Within RPA@r2SCAN, B3Mo [R-3m] is found to have an E_f of -0.30 eV atom⁻¹.